Relaxed structures from a DFT study of these cases:
- an O dangling bond (backed by one Si) with added F near the interface of SiO2 on Si(001)
- an O dangling bond (backed by one Si) near the interface of SiO2 on Si(001)

They can include metastable forms and reference structures, such as a clean host or a free molecule. Learned potentials proposed many of the starting structures, and made any amorphous part.

A periodic cell (FH5O86Si166, charge -2), relaxed in HSE06:
258
Lattice="12.1738 0 0 0 12.1738 0 -0.3008 0.1299 29.8115" pbc="T T T"
O 5.954 6.092 0.141
O 0.956 8.336 0.058
Si 9.365 11.273 0.127
O 3.839 1.395 0.24
Si 2.46 8.947 0.414
Si 2.286 0.937 0.548
O 10.429 10.125 0.511
Si 4.459 5.57 0.642
Si 7.126 10.578 0.65
Si 5.322 1.948 0.681
Si 7.447 6.625 0.691
Si 11.716 7.692 0.668
Si 11.912 3.928 0.762
Si 9.565 3.309 0.92
O 9.863 0.327 1.04
Si 2.337 10.992 1.686
Si 3.513 7.353 1.849
Si 6.127 0.103 1.928
Si 10.907 9.456 1.946
Si 1.126 2.446 1.959
Si 12.1 5.885 2.015
Si 7.201 8.601 1.951
Si 4.826 3.751 2.064
Si 8.41 4.985 2.06
Si 9.661 1.418 2.239
Si 4.183 11.58 3.148
Si 0.526 10.434 3.174
Si 2.928 3.156 3.319
Si 1.764 6.656 3.282
Si 5.322 8.027 3.256
Si 9.035 9.111 3.346
Si 7.803 0.709 3.45
Si 6.636 4.299 3.42
Si 10.243 5.573 3.407
Si 11.59 1.798 3.456
Si 3.547 1.235 4.564
Si 1.125 8.568 4.555
Si 4.752 9.825 4.636
Si 10.876 3.693 4.699
Si 2.368 4.929 4.731
Si 5.988 6.196 4.65
Si 8.437 10.98 4.679
Si -0.047 12.125 4.729
Si 7.197 2.501 4.799
Si 9.65 7.364 4.774
Si 1.781 0.626 6.02
Si 5.325 1.852 6.027
Si 0.521 4.321 6.05
Si 4.2 5.547 6.049
Si 11.521 7.992 6.027
Si 2.929 9.177 5.979
Si 6.59 10.388 6.019
Si 10.259 11.574 6.048
Si 9.062 3.091 6.081
Si 7.795 6.755 6.065
Si 5.978 0.04 7.382
Si 9.664 1.247 7.396
Si 1.141 2.47 7.368
Si 4.771 3.693 7.387
Si 8.426 4.922 7.413
Si -0.075 6.152 7.391
Si 3.562 7.373 7.383
Si 7.197 8.578 7.413
Si 10.872 9.776 7.42
Si 2.353 10.984 7.385
Si 7.816 0.66 8.729
Si 11.49 1.874 8.737
Si 2.95 3.095 8.742
Si 10.267 5.54 8.745
Si 1.746 6.744 8.749
Si 6.596 4.292 8.756
Si 5.381 7.96 8.771
Si 9.035 9.164 8.77
Si 0.521 10.414 8.756
Si 4.166 11.592 8.75
Si -0.086 0.073 10.112
Si 3.552 1.262 10.093
Si 7.228 2.479 10.109
Si 10.893 3.708 10.096
Si 2.363 4.915 10.11
Si 5.979 6.112 10.129
Si 9.63 7.323 10.127
Si 1.111 8.568 10.088
Si 4.779 9.788 10.119
Si 8.426 11.02 10.093
Si 5.385 1.867 11.438
Si 2.935 9.162 11.434
Si 10.246 11.648 11.448
Si 1.73 0.679 11.478
Si 9.061 3.119 11.455
Si 0.555 4.292 11.468
Si 4.16 5.514 11.513
Si 7.81 6.697 11.498
Si 11.466 7.945 11.453
Si 6.607 10.422 11.459
Si 5.993 0.078 12.824
Si 9.666 1.315 12.817
Si 4.791 3.655 12.841
Si -0.05 6.117 12.801
Si 3.517 7.371 12.836
Si 7.192 8.572 12.773
Si 10.819 9.79 12.756
Si 2.317 10.981 12.764
Si 1.166 2.496 12.889
Si 8.441 4.88 12.9
Si 5.367 8.011 14.128
Si 8.99 9.218 14.118
Si 0.483 10.336 14.083
Si 4.13 11.589 14.113
Si 7.821 0.775 14.169
Si 11.474 1.915 14.214
Si 10.34 5.526 14.18
Si 1.723 6.716 14.23
Si 3.026 3.035 14.276
Si 6.577 4.239 14.25
Si 5.968 6.184 15.424
Si 9.734 7.425 15.432
Si 8.361 11.085 15.438
Si -0.114 12.16 15.417
Si 1.035 8.556 15.545
Si 4.771 9.819 15.507
Si 3.574 1.127 15.618
Si 10.898 3.728 15.634
Si 2.489 4.92 15.58
Si 7.129 2.422 15.752
Si 7.917 6.647 16.602
Si 10.281 11.416 16.73
Si 1.767 0.111 16.804
Si 2.838 9.357 16.77
Si 6.415 10.969 16.764
Si 8.857 3.607 16.904
Si 0.661 4.347 16.909
Si 4.319 5.585 16.949
Si 11.27 8.43 16.937
Si 5.505 1.09 17.011
O 8.268 5.122 17.058
O 10.738 9.935 17.24
O 2.333 10.828 17.265
H 4.812 4.316 17.562
O 0.336 5.769 17.59
O 7.805 7.704 17.824
H 10.042 0.124 17.9
O 3.095 8.382 18.034
O 1.04 3.31 18.095
O 6.847 10.202 18.146
O 1.25 0.746 18.201
O 9.138 3.2 18.448
O 11.376 7.819 18.428
Si 4.145 7.268 18.614
Si 6.985 8.71 18.79
Si 11.752 6.321 18.935
O 5.504 8.113 18.894
Si 1.528 2.097 19.038
O 10.356 5.501 19.035
Si 4.561 1.376 19.245
O 3.135 2.189 19.258
Si 9.538 4.254 19.651
O 4.308 12.035 19.775
O 3.69 6.516 19.921
O 7.827 8.852 20.141
O 5.572 2.152 20.227
O 0.481 6.162 20.206
O 0.643 2.033 20.381
O 8.232 4.806 20.385
O 10.553 3.417 20.554
F 1.375 8.351 20.635
H 2.393 10.661 20.718
O 5.825 5.828 20.91
O 10.505 0.86 21.102
O 7.918 1.431 21.107
Si 3.648 11.302 21.097
Si 11.409 2.217 21.166
O 8.656 11.11 21.214
Si 7.067 5.074 21.511
Si 4.181 6.412 21.528
Si 8.282 9.563 21.526
Si 6.513 2.095 21.551
Si 1.081 6.99 21.556
Si 9.045 0.422 21.67
O 4.722 10.271 21.707
O 6.738 3.576 22.105
O 2.647 6.914 22.074
O 9.597 8.902 22.149
O 3.384 0.281 22.214
O 4.994 7.701 22.211
O 4.079 4.929 22.302
O -0.205 7.797 22.294
O 7.033 9.433 22.533
O 0.682 5.568 22.56
Si 5.431 9.155 22.633
O 5.822 1.171 22.703
O 11.69 2.6 22.706
O 7.747 5.902 22.756
Si 10.703 8.213 23.114
O 9.897 4.523 23.182
O 9.021 0.553 23.286
Si 4.302 1.082 23.271
O 3.714 2.557 23.414
Si 3.804 4.149 23.645
Si 10.974 3.522 23.833
Si 8.978 5.711 23.77
O 9.885 7.036 23.911
Si 1.033 5.315 24.07
O 5.097 9.407 24.224
O 11.223 9.251 24.27
O 2.434 4.569 24.377
O 11.288 0.242 24.5
Si 9.847 0.958 24.598
O 4.252 0.315 24.716
O -0.107 4.307 24.709
O 4.997 4.428 24.744
O 10.096 2.533 24.78
O 1.047 6.665 24.986
O 1.678 11.963 25.003
O 4.837 7.016 25.167
O 8.449 5.267 25.25
Si 5.458 8.469 25.481
Si 0.204 12.148 25.64
O 7.074 8.453 25.723
Si 3.077 12.221 25.785
O 9.057 0.448 25.901
Si 4.949 5.572 25.866
Si 11.158 9.391 25.865
O 9.582 9.42 26.214
Si 1.083 7.343 26.423
O 11.899 10.766 26.363
O 2.248 8.473 26.502
O 0.322 1.308 26.6
O 2.921 1.354 26.749
Si 7.793 5.116 26.698
O 11.859 8.145 26.652
Si 8.065 9.274 26.695
O 3.714 5.26 26.847
O 6.291 5.686 26.758
O 3.263 10.967 26.784
O 4.799 8.948 26.894
O 7.449 10.767 26.869
O 7.573 3.577 27.167
Si 8.28 12.114 27.188
Si 3.299 9.427 27.252
Si 1.576 1.917 27.457
O 1.776 3.53 27.647
O 1.359 6.181 27.554
O 7.288 1.069 27.767
Si 2.465 5.011 27.807
O 8.725 5.925 27.769
O 8.148 8.525 28.133
Si 7.32 2.559 28.382
O 9.316 11.765 28.386
Si 8.723 7.171 28.816
O 1.293 1.218 28.903
O 3.004 9.33 28.854
O 5.92 2.647 29.231
H -0.167 4.303 29.166
H 6.025 10.495 29.23
O 3.103 5.191 29.307
O 8.561 2.829 29.38
O 10.244 7.425 29.382
